Calculations on triclinic LiCuPO4 (P-1) with DFT (PBE) yield a largest on-site spin moment of 0.615 μB.

With PET-OMAD-S+D3(BJ) (machine-learned potential), we obtain for Bi incorporated on the Se sublattice in monoclinic Te2Se (C2) (1 of 8 replaced) an energy of substitution of 0.14 eV.

With DFT (PBEsol), we obtain for neutral Al on the P site (site 5 of 6) in trigonal GaAl5P6 (P3m1) (36-atom host supercell, chemical potentials taken from the elemental phases) a defect formation energy of 3.34 eV.

Calculations on rhombohedral MgCdS2(11-20) surface (R3m) (4.1 Å thick layer) with vdW-DF yield an ionization potential of 6.33 eV.

Calculations on the (11-20) surface of InGaAlN3 (P3m1) (8.2 Å film) with DFT (PBE) yield an electron affinity χ of 4.35 eV.

With BLYP, we obtain for WIrO4 (Cmmm) a calculated energy gap of 0.00 eV.

With SCAN, we obtain for orthorhombic Si2N2O (disilicon dinitride oxide) (Cmc2_1) (remark: doubtful: it includes the strain energy of another functional's geometry) an E_form of -1.88 eV per atom. In the lab, Si2N2O (Cmc21) shows a formation enthalpy of -925 kJ/mol, or -1.917 eV/atom (sinoite, 298.15 K).

With hybrid DFT (HSE06), we obtain for the (11-20) surface of SiGe (P-3m1) (7.9 Å film, hydrogen-capped) an ionization potential of 5.16 eV.

With DFT-LDA, we obtain for Cl incorporated on the Se sublattice in trigonal TiSSe (P3m1) (1 of 9 replaced) (remark: doubtful) an average DOS within approximately ±0.4 eV of the Fermi level of 0.331 states/eV per atom.

With DFT (r2SCAN), we obtain for MnP-type iridium monosilicide(100) surface (11.1 Å thick layer) an average DOS within approximately ±0.2 eV of the Fermi level of 0.577 states/eV per atom.

Calculations on a neutral vacant Hf site (8-fold site) in tetragonal Hf2SnSiO8 (I-4m2) (simulation box of 24 atoms) with DFT (PBE) yield a calculated largest eigenvalue gap in the neighborhood of the Fermi level of 2.248 eV and a calculated gap between the highest occupied and lowest unoccupied levels of 0.960 eV.

With DFT-LDA, we obtain for a (110) film of PtNi2 (approximately 8 Å thick, {100} in cubic notation, with palladium replacing the outermost platinum) a net magnetic moment μ of 0.53 μB/atom.